Relaxed structures from a DFT study of these cases:
- an O vacancy with added H near the interface of amorphous ZrO2 on amorphous Al2O3
- an O vacancy near the interface of amorphous ZrO2 on amorphous Al2O3

They can include metastable forms and reference structures, such as a clean host or a free molecule. Learned potentials proposed many of the starting structures, and made any amorphous part.

A periodic cell (Al52HO157Zr40, charge -1), relaxed in r2SCAN:
250
Lattice="11 0 0 0 11 0 0 0 23.5601" pbc="T T T"
O 0.705 4.504 0.127
Al 3.28 7.129 0.077
Zr 0.025 6.555 0.16
Zr 4.623 2.24 0.411
Zr 1.112 9.46 0.371
O 9.604 3.094 0.509
O 3.728 5.398 0.533
O 7.087 7.244 0.503
O 2.309 0.143 0.558
Zr 8.127 1.777 0.813
O 10.094 8.276 1.046
Zr 4.484 9.971 1.04
Zr 8.036 8.914 1.07
O 1.673 7.549 1.248
O 4.386 7.757 1.404
O 8.621 10.921 1.374
O 0.847 1.932 1.65
O 7.442 4.967 1.588
O 6.313 9.816 1.765
Zr 5.361 5.765 1.857
O 4.333 1.046 1.973
O 5.002 3.639 1.984
O 10.227 5.853 2.103
Zr 0.008 3.799 2.152
O 0.747 9.815 2.372
O 6.953 1.578 2.543
O 3.322 9.844 2.7
Zr 2.074 0.577 2.755
O 1.631 4.305 3.048
Zr 10.65 8.046 3.055
O 8.497 8.936 3.116
O 3.955 6.101 3.349
O 6.651 6.694 3.349
Zr 3.001 7.9 3.259
Zr 8.293 5.329 3.407
Zr 7.421 10.774 3.487
Zr 5.194 2.329 3.568
O 9.506 3.589 3.568
O 1.266 7.074 3.869
O 3.31 1.534 4.11
O 9.104 0.727 4.163
O 6.952 3.886 4.188
O 9.398 6.947 4.379
O 6.037 9.536 4.45
O 0.977 0.729 4.456
Zr 2.698 4.946 4.599
O 4.422 3.837 4.677
Zr 7.455 7.933 4.863
Zr 8.375 2.48 5.013
O 10.897 8.945 4.965
O 6.534 1.369 5.067
O 3.445 8.348 5.176
Zr 10.411 10.817 5.525
O 1.827 3.359 5.63
O 7.538 5.95 5.647
O 8.447 9.694 5.623
Zr 5.85 4.708 5.945
Zr 2.343 1.374 5.974
O 1.584 5.89 6.088
Zr 10.893 7.133 6.075
Zr 4.785 9.45 6.164
O 4.162 0.42 6.311
O 10.036 1.946 6.28
O 10.178 5.145 6.267
O 4.163 5.865 6.311
O 7.704 3.448 6.688
O 6.516 8.29 6.654
O 1.293 10.831 6.761
O 4.887 3.271 7.193
Zr 0.72 4.095 7.18
O 1.109 8.07 7.437
Zr 5.749 1.427 7.523
Zr 8.496 5.239 7.531
Zr 2.923 6.876 7.566
O 9.377 7.306 7.626
Zr 7.824 9.689 7.581
O 9.927 10.439 7.578
O 7.787 0.81 7.678
O 1.556 2.287 7.908
O 6.435 5.343 7.912
O 3.75 8.738 7.948
O 5.843 10.337 7.911
Zr 9.569 1.601 8.276
O 9.999 3.727 8.423
O 1.496 5.473 8.456
Zr 0.757 9.844 8.468
O 4.07 1.031 8.923
Zr 5.106 4.311 9.019
O 6.226 2.508 9.224
O 4.012 6.119 9.253
O 10.997 0.704 9.54
O 8.387 9.261 9.499
O 8.591 5.581 9.561
Zr 4.348 10.011 9.561
O 3.262 3.604 9.687
Zr 2.257 1.76 9.784
O 2.219 10.454 9.767
Zr 9.472 7.442 9.945
O 0.099 8.667 10.047
O 8.945 2.167 10.136
O 5.745 8.518 10.211
Zr 2.167 5.308 10.362
O 5.892 0.016 10.635
O 0.849 3.672 10.626
Zr 9.612 4.057 10.626
O 2.259 7.319 10.605
Zr 5.601 1.933 11.072
O 5.562 4.114 11.068
O 10.6 6.052 11.13
Zr 4.349 7.224 11.229
Zr 7.234 9.583 11.187
O 3.679 9.233 11.44
Zr 10.187 0.832 11.487
O 3.694 1.634 11.466
O 8.442 7.839 11.625
Zr 1.621 8.956 11.653
O 1.294 1.425 11.776
O 8.233 0.321 11.96
O 8.238 4.458 12.148
O 10.188 2.738 12.283
Al 6.523 4.84 12.291
H 3.212 5.869 12.328
O 6.141 6.559 12.273
O 10.951 10.105 12.338
Al 0.9 3.182 12.359
Al 2.741 1.232 12.925
O 6.469 2.131 12.909
Al 10.758 6.283 12.896
Al 7.527 7.355 13.147
O 0.71 4.798 13.215
O 1.052 7.488 13.17
O 6.939 9.107 13.191
Al 8.114 1.35 13.505
O 2.114 10.503 13.461
O 2.235 2.913 13.552
O 9.085 6.311 13.713
O 4.26 0.662 13.825
Al 2.668 6.729 13.838
O 9.817 0.759 13.882
O 6.61 4.618 14.06
Al 8.396 4.563 14.147
Al 0.318 10.692 14.08
O 3.505 8.266 14.287
Al 5.629 1.571 14.386
O 8.636 2.834 14.465
Al 3.585 10.071 14.479
O 7.024 0.498 14.721
O 4.376 5.902 14.66
Al 1.53 4.112 14.835
O 6.763 7.326 14.94
Al 6.855 9.727 14.85
O 0.849 1.223 15.102
Al 10.216 2.14 15.095
Al 4.901 7.556 15.221
Al 5.386 4.643 15.31
O 1.95 5.851 15.273
O 10.812 9.666 15.427
O 10.827 3.852 15.488
O 5.201 9.535 15.494
O 5.209 2.833 15.57
O 8.227 9.194 15.832
O 8.419 5.215 15.98
O 3.085 10.859 15.987
Al 8.195 7.322 16.092
Al 2.179 1.372 16.24
O 2.383 3.222 16.182
O 9.97 7.089 16.396
O 9.633 1.236 16.512
Al 9.329 10.431 16.544
Al 10.233 5.194 16.612
Al 0.048 8.461 16.694
O 4.319 7.363 16.886
Al 2.25 6.259 17.007
O 5.836 4.894 17.071
Al 4.363 10.329 17.194
Al 5.49 2.431 17.34
O 1.619 7.928 17.346
O 5.296 0.76 17.514
O 7.237 2.858 17.544
Al 7.628 4.664 17.507
O 0.703 5.509 17.55
O 7.351 7.168 17.684
Al 8.498 1.662 17.753
O 10.332 9.693 17.832
O 8.017 10.981 17.811
O 2.454 1.567 17.951
Al 2.507 3.407 17.977
Al 5.613 7.638 18.021
O 9.568 4.37 18.111
O 3.172 5.193 18.101
O 5.537 9.358 18.228
O 2.972 10.081 18.393
O 4.381 3.178 18.599
Al 4.887 4.992 18.645
Al 2.134 8.665 18.877
Al 6.897 10.238 18.907
O 1.134 3.553 19.148
Al 0.118 5.059 19.225
O 7.597 5.118 19.249
O 9.12 2.056 19.326
Al 2.666 0.51 19.448
O 5.307 6.59 19.376
Al 10.677 10.374 19.43
Al 8.005 6.953 19.455
O 0.837 0.631 19.743
O 9.739 6.839 19.653
O 7.669 8.839 19.703
Al 8.791 3.836 19.772
O 0.679 8.987 19.844
O 1.118 6.237 20.168
O 3.046 7.916 20.157
O 6.687 0.42 20.28
Al 0.968 2.305 20.389
O 2.721 1.997 20.482
O 5.329 4.434 20.459
Al 3.956 3.208 20.573
Al 0.005 7.55 20.6
O 9.432 10.782 20.579
Al 8.246 1.277 20.716
O 10.225 4.245 20.741
O 3.729 10.631 20.758
O 7.806 3.041 21.045
Al 2.687 6.306 20.998
Al 5.706 6.08 21.185
O 7.263 6.945 21.178
O 2.964 4.522 21.334
Al 5.258 0.28 21.44
Al 7.237 8.683 21.409
Al 3.95 8.874 21.381
O 5.043 2.216 21.588
O 5.65 9.354 21.687
Al 6.354 3.46 21.845
O 4.31 6.948 21.936
O 0.413 2.407 22.091
O 0.048 8.066 22.299
Al 9.498 10.624 22.335
O 8.439 1.013 22.481
Al 10.317 3.852 22.548
O 6.357 5.068 22.607
O 1.937 6.347 22.648
O 8.383 9.283 22.596
O 9.393 5.502 22.939
O 3.102 8.921 23.034
Al 2.469 4.54 23.104
O 0.047 10.955 23.059
O 5.096 0.339 23.217
O 2.738 2.767 23.423
Al 1.247 1.523 23.478
O 6.567 2.693 23.492
Al 7.732 5.701 23.523

A periodic cell (Al52HO157Zr40, net moment 1 μB), relaxed in r2SCAN:
250
Lattice="11 0 0 0 11 0 0 0 23.5601" pbc="T T T"
O 0.697 4.498 0.13
Al 3.275 7.125 0.087
Zr 0.018 6.549 0.16
Zr 4.616 2.23 0.412
Zr 1.107 9.454 0.371
O 9.599 3.086 0.512
O 3.723 5.395 0.546
O 7.071 7.238 0.508
O 2.306 0.136 0.569
Zr 8.123 1.771 0.816
O 10.085 8.274 1.045
Zr 8.027 8.904 1.068
Zr 4.477 9.966 1.052
O 1.657 7.546 1.27
O 4.374 7.756 1.419
O 8.604 10.917 1.403
O 7.44 4.967 1.583
O 0.84 1.924 1.656
O 6.307 9.806 1.771
Zr 5.36 5.763 1.857
O 4.336 1.04 1.981
O 5 3.635 1.99
Zr 0.005 3.79 2.147
O 10.217 5.848 2.108
O 0.743 9.815 2.377
O 6.962 1.582 2.574
O 3.324 9.841 2.73
Zr 2.073 0.574 2.758
O 1.633 4.304 3.041
Zr 10.652 8.052 3.047
O 8.498 8.929 3.118
Zr 2.998 7.899 3.276
Zr 8.304 5.333 3.388
O 3.955 6.106 3.36
O 6.656 6.69 3.359
Zr 7.435 10.765 3.476
Zr 5.192 2.332 3.569
O 9.507 3.589 3.569
O 1.26 7.074 3.894
O 3.306 1.546 4.111
O 9.101 0.731 4.181
O 6.96 3.897 4.192
O 9.402 6.951 4.384
O 0.983 0.729 4.466
O 6.039 9.541 4.453
Zr 2.695 4.939 4.585
O 4.425 3.844 4.681
Zr 7.46 7.929 4.866
Zr 8.375 2.489 5.015
O 10.902 8.955 4.965
O 6.52 1.401 5.121
O 3.444 8.318 5.224
Zr 10.417 10.823 5.524
O 1.816 3.363 5.628
O 8.454 9.692 5.628
O 7.541 5.961 5.67
Zr 5.863 4.707 5.941
Zr 2.352 1.384 5.973
O 1.596 5.888 6.096
Zr 10.905 7.137 6.058
Zr 4.798 9.46 6.156
O 4.173 0.425 6.304
O 10.048 1.963 6.285
O 10.184 5.156 6.271
O 4.18 5.864 6.326
O 7.703 3.455 6.697
O 6.519 8.301 6.662
O 1.315 10.84 6.775
O 4.88 3.268 7.189
Zr 0.724 4.105 7.175
O 1.119 8.076 7.429
Zr 5.776 1.434 7.472
Zr 8.498 5.252 7.533
Zr 2.944 6.906 7.521
O 9.387 7.319 7.635
Zr 7.833 9.693 7.58
O 9.942 10.443 7.58
O 7.806 0.813 7.675
O 1.558 2.308 7.913
O 6.436 5.337 7.928
O 5.847 10.355 7.917
O 3.759 8.75 7.965
Zr 9.585 1.61 8.271
O 10.005 3.743 8.428
O 1.518 5.496 8.469
Zr 0.766 9.848 8.457
O 4.043 1.03 8.911
Zr 5.105 4.29 9.004
O 6.215 2.493 9.22
O 4.023 6.134 9.274
O 0.015 0.717 9.54
O 8.409 9.28 9.503
O 8.596 5.599 9.566
Zr 4.341 10.042 9.551
O 3.25 3.626 9.705
Zr 2.255 1.766 9.78
O 2.215 10.439 9.803
Zr 9.483 7.45 9.932
O 8.961 2.174 10.141
O 0.127 8.667 10.056
O 5.764 8.506 10.185
Zr 2.144 5.314 10.352
O 0.851 3.69 10.623
Zr 9.609 4.072 10.626
O 5.874 0.001 10.66
O 2.297 7.314 10.655
Zr 5.605 1.932 11.078
O 5.544 4.117 11.068
O 10.628 6.06 11.12
Zr 4.429 7.262 11.145
Zr 7.273 9.614 11.193
Zr 10.19 0.869 11.485
O 3.697 1.631 11.461
O 3.695 9.2 11.451
O 8.449 7.846 11.611
Zr 1.598 8.99 11.643
O 1.294 1.44 11.776
O 8.229 0.34 11.95
O 8.23 4.464 12.134
O 6.145 6.571 12.243
O 10.198 2.771 12.286
Al 6.518 4.842 12.284
O 10.943 10.112 12.32
Al 0.913 3.197 12.362
H 3.25 5.956 12.411
Al 2.743 1.236 12.925
O 6.46 2.135 12.914
Al 10.79 6.292 12.889
Al 7.546 7.356 13.135
O 1.112 7.491 13.141
O 0.757 4.818 13.208
O 6.96 9.111 13.178
O 2.112 10.485 13.426
Al 8.105 1.359 13.509
O 2.243 2.914 13.554
O 9.111 6.31 13.693
O 4.248 0.66 13.832
O 9.819 0.771 13.859
Al 2.687 6.681 13.893
O 6.612 4.64 14.05
Al 8.399 4.571 14.145
Al 0.313 10.694 14.075
O 3.542 8.236 14.193
Al 5.62 1.566 14.395
O 8.633 2.84 14.458
Al 3.587 10.05 14.455
O 7.022 0.496 14.713
O 4.366 5.897 14.662
Al 1.536 4.094 14.849
Al 6.857 9.727 14.841
O 6.775 7.32 14.918
O 0.85 1.215 15.088
Al 10.213 2.14 15.09
Al 4.918 7.559 15.203
Al 5.391 4.647 15.309
O 1.939 5.836 15.301
O 10.807 9.658 15.412
O 10.826 3.852 15.474
O 5.194 9.519 15.456
O 5.206 2.848 15.554
O 8.221 9.191 15.829
O 8.416 5.217 15.971
O 3.052 10.804 15.971
Al 8.195 7.32 16.094
Al 2.176 1.34 16.241
O 2.38 3.198 16.187
O 9.971 7.087 16.388
O 9.621 1.232 16.499
Al 9.319 10.428 16.546
Al 10.225 5.19 16.612
Al 0.047 8.461 16.691
O 4.33 7.379 16.866
Al 2.225 6.244 17.034
O 5.835 4.896 17.067
Al 4.348 10.312 17.184
Al 5.48 2.431 17.323
O 1.615 7.921 17.349
O 5.268 0.761 17.428
O 7.227 2.852 17.532
Al 7.628 4.656 17.504
O 0.684 5.502 17.564
Al 8.489 1.659 17.749
O 7.352 7.165 17.682
O 10.333 9.695 17.824
O 8.012 10.976 17.812
O 2.449 1.543 17.95
Al 2.508 3.383 17.983
Al 5.614 7.639 18.017
O 9.548 4.356 18.101
O 3.168 5.184 18.105
O 5.545 9.365 18.215
O 2.974 10.069 18.398
O 4.379 3.167 18.593
Al 4.886 4.987 18.645
Al 2.129 8.658 18.882
Al 6.91 10.219 18.916
O 1.129 3.541 19.147
Al 0.11 5.047 19.236
O 7.587 5.108 19.249
O 9.104 2.048 19.325
O 5.305 6.59 19.373
Al 10.672 10.368 19.429
Al 2.661 0.497 19.455
Al 7.999 6.937 19.46
O 9.732 6.822 19.656
O 7.667 8.82 19.711
O 0.833 0.621 19.752
Al 8.779 3.826 19.772
O 0.668 8.976 19.841
O 1.111 6.225 20.178
O 3.036 7.908 20.165
O 6.678 0.412 20.277
Al 0.965 2.296 20.392
O 2.719 1.992 20.479
O 5.32 4.428 20.456
Al 3.95 3.204 20.58
Al 10.997 7.54 20.601
O 9.423 10.774 20.575
Al 8.237 1.27 20.719
O 10.216 4.233 20.739
O 3.721 10.622 20.767
Al 2.679 6.299 21.009
O 7.802 3.033 21.054
Al 5.695 6.073 21.187
O 7.258 6.93 21.189
O 2.958 4.516 21.346
Al 5.252 0.268 21.444
Al 7.231 8.669 21.417
Al 3.944 8.864 21.388
O 5.037 2.211 21.597
O 5.645 9.346 21.69
Al 6.348 3.452 21.851
O 4.303 6.943 21.944
O 0.409 2.4 22.095
O 0.043 8.061 22.302
Al 9.497 10.614 22.329
O 8.433 0.999 22.488
Al 10.31 3.844 22.547
O 6.34 5.058 22.612
O 8.379 9.275 22.602
O 1.932 6.343 22.662
O 9.387 5.496 22.94
O 3.094 8.914 23.045
Al 2.464 4.534 23.114
O 0.04 10.949 23.065
O 5.089 0.329 23.223
O 2.732 2.761 23.433
Al 1.241 1.516 23.482
O 6.562 2.684 23.502
Al 7.722 5.7 23.511

A periodic cell (Al52HO157Zr40, charge +3), relaxed in r2SCAN:
250
Lattice="11 0 0 0 11 0 0 0 23.5601" pbc="T T T"
O 0.699 4.515 0.117
Zr 0.006 6.546 0.184
Zr 1.116 9.473 0.297
Zr 4.602 2.241 0.424
O 2.324 0.138 0.527
O 9.597 3.088 0.524
O 3.827 5.376 0.52
O 6.929 7.196 0.525
Zr 8.095 1.79 0.794
O 9.867 8.165 1.015
Zr 7.915 8.873 1.029
Zr 4.411 10.002 1.063
O 8.504 10.912 1.397
O 1.362 7.649 1.453
O 4.292 7.747 1.47
O 0.841 1.912 1.632
O 7.445 4.96 1.557
O 6.22 9.788 1.798
Zr 5.403 5.745 1.892
O 4.291 1.036 2.001
O 4.995 3.634 2.041
Zr 10.992 3.759 2.127
O 10.192 5.747 2.09
O 0.599 9.969 2.262
O 6.947 1.609 2.59
Zr 2.037 0.592 2.748
O 3.218 9.814 2.761
Zr 10.659 8.195 2.914
O 1.679 4.271 2.971
O 8.469 8.967 3.098
Zr 8.38 5.356 3.315
Zr 3.003 7.87 3.31
O 3.975 6.095 3.415
O 6.699 6.686 3.37
Zr 7.434 10.772 3.399
Zr 5.199 2.32 3.589
O 9.545 3.593 3.605
O 1.217 7.093 3.946
O 3.322 1.548 4.145
O 9.058 0.728 4.212
O 7.012 3.939 4.184
O 9.447 6.997 4.325
O 0.988 0.764 4.474
Zr 2.721 4.819 4.515
O 6.06 9.594 4.471
O 4.476 3.844 4.731
Zr 7.502 7.952 4.849
O 10.966 9.057 4.835
Zr 8.385 2.515 5.022
O 6.496 1.494 5.22
O 3.486 8.22 5.312
Zr 10.419 10.848 5.506
O 1.746 3.345 5.62
O 7.576 6.028 5.725
O 8.524 9.633 5.695
Zr 0.113 7.169 5.769
Zr 5.973 4.699 5.927
Zr 2.386 1.402 5.976
O 1.719 5.848 6.041
Zr 4.856 9.468 6.159
O 10.07 1.988 6.274
O 4.218 0.439 6.419
O 10.254 5.378 6.401
O 4.282 5.762 6.58
O 6.509 8.304 6.647
O 7.733 3.547 6.7
O 1.396 10.831 6.764
O 4.931 3.225 7.179
Zr 0.742 4.15 7.186
O 1.073 8.079 7.332
Zr 2.97 6.948 7.424
Zr 5.88 1.412 7.469
Zr 8.514 5.378 7.555
Zr 7.953 9.531 7.635
O 10.035 10.447 7.575
O 7.861 0.785 7.71
O 9.081 7.596 7.836
O 1.653 2.35 7.939
O 6.474 5.369 8.029
O 3.745 8.767 7.966
O 5.916 10.32 7.984
Zr 9.648 1.562 8.242
O 10.038 3.735 8.402
Zr 0.87 9.868 8.417
O 1.513 5.609 8.489
Zr 5.046 4.294 8.86
O 4.3 1.107 9.104
O 6.268 2.69 9.319
O 3.91 6.241 9.425
O 8.749 5.698 9.548
Zr 4.396 10.036 9.495
O 0.098 0.697 9.55
O 3.224 3.73 9.717
O 8.638 9.481 9.661
O 2.34 10.601 9.687
Zr 2.241 1.761 9.821
Zr 9.582 7.522 9.922
O 9.023 2.103 10.094
O 0.471 8.499 10.103
O 5.916 8.498 10.172
Zr 2.031 5.258 10.364
Zr 9.569 4.04 10.546
O 0.938 3.579 10.613
Zr 5.568 1.812 10.997
Zr 4.703 7.191 11.05
O 5.724 10.848 10.96
O 10.801 5.965 11.055
O 3.462 8.786 11.111
O 5.23 4.209 11.273
Zr 7.392 9.655 11.252
Zr 10.169 0.917 11.462
O 3.648 1.783 11.502
H 4.336 4.26 11.643
O 8.567 7.839 11.636
O 8.03 4.287 11.725
O 1.258 1.395 11.84
Zr 1.487 9.002 11.839
O 8.179 0.435 11.939
O 3.095 6.083 12.014
O 10.182 2.824 12.247
O 6.272 6.513 12.229
O 10.878 10.105 12.329
Al 0.907 3.17 12.39
Al 6.531 4.749 12.366
Al 10.786 6.188 12.835
O 6.379 2.209 12.876
Al 2.73 1.26 12.956
Al 7.63 7.317 13.141
O 1.054 7.459 13.067
O 0.778 4.785 13.215
O 7.069 9.079 13.191
O 2.095 10.452 13.416
Al 8.064 1.429 13.488
O 2.242 2.914 13.581
O 9.111 6.115 13.591
O 4.22 0.638 13.809
O 9.8 0.822 13.821
Al 2.754 6.577 13.77
O 3.553 8.198 14.028
O 6.692 4.631 14.103
Al 0.259 10.74 14.097
Al 5.572 1.59 14.356
Al 8.44 4.589 14.404
O 8.627 2.861 14.451
O 4.412 5.864 14.499
Al 3.596 10.018 14.458
O 6.986 0.532 14.659
Al 6.856 9.768 14.816
Al 1.518 4.106 14.87
O 6.825 7.273 14.896
O 0.834 1.224 15.081
Al 10.2 2.159 15.099
Al 4.936 7.551 15.107
Al 5.393 4.648 15.31
O 1.99 5.844 15.251
O 5.188 9.468 15.343
O 10.769 9.678 15.401
O 5.182 2.853 15.543
O 10.777 3.902 15.475
O 8.176 9.232 15.854
O 3.041 10.793 15.963
O 8.419 5.25 16.066
Al 8.167 7.396 16.147
O 2.336 3.194 16.193
Al 2.153 1.341 16.252
O 9.948 7.129 16.359
O 9.599 1.255 16.493
Al 9.284 10.456 16.577
Al 10.228 5.24 16.671
Al 0.039 8.494 16.691
O 4.311 7.328 16.759
Al 2.258 6.288 16.995
O 5.815 4.918 17.058
Al 4.273 10.357 17.243
Al 5.469 2.432 17.323
O 1.618 7.962 17.333
O 5.279 0.752 17.434
O 7.213 2.885 17.536
Al 7.589 4.694 17.564
O 0.697 5.571 17.566
O 7.314 7.17 17.69
O 7.985 0.015 17.81
Al 8.479 1.693 17.758
O 10.32 9.72 17.824
O 2.441 1.541 17.953
Al 2.499 3.391 17.982
Al 5.559 7.623 17.966
O 9.562 4.404 18.149
O 3.149 5.194 18.076
O 5.485 9.351 18.161
O 2.924 10.094 18.433
O 4.354 3.167 18.562
Al 4.843 4.98 18.634
Al 2.082 8.673 18.9
Al 6.832 10.261 18.87
O 1.121 3.571 19.131
Al 0.114 5.074 19.247
O 9.106 2.067 19.328
O 7.574 5.139 19.294
O 5.262 6.593 19.336
Al 10.638 10.394 19.438
Al 2.607 0.529 19.485
Al 7.982 6.989 19.463
O 9.711 6.875 19.664
O 7.617 8.869 19.662
O 0.786 0.659 19.754
Al 8.78 3.845 19.797
O 0.633 9.003 19.86
O 1.071 6.244 20.25
O 3 7.928 20.183
O 6.636 0.439 20.26
Al 0.908 2.341 20.39
O 5.276 4.429 20.426
O 2.67 2.03 20.488
Al 3.904 3.23 20.609
Al 10.963 7.575 20.634
O 9.383 10.777 20.583
Al 8.212 1.273 20.705
O 10.227 4.229 20.751
O 3.676 10.663 20.788
O 7.783 3.03 21.046
Al 2.65 6.327 21.041
Al 5.716 6.072 21.123
O 7.238 6.991 21.172
O 2.928 4.553 21.376
Al 7.194 8.731 21.364
Al 3.923 8.914 21.363
Al 5.225 0.301 21.451
O 4.998 2.23 21.616
O 5.613 9.39 21.668
Al 6.328 3.453 21.834
O 4.342 6.956 21.904
O 0.39 2.408 22.105
O 0.07 8.096 22.339
Al 9.46 10.621 22.336
O 8.402 1.011 22.487
O 6.365 5.065 22.537
Al 10.306 3.856 22.553
O 8.319 9.29 22.596
O 1.994 6.409 22.767
O 9.374 5.511 22.933
Al 2.475 4.555 23.147
O 3.125 8.896 23.061
O 0.018 10.954 23.051
O 5.087 0.344 23.244
O 2.728 2.78 23.448
Al 1.245 1.524 23.457
O 6.537 2.718 23.51
Al 7.699 5.713 23.477
Al 3.494 7.097 23.539
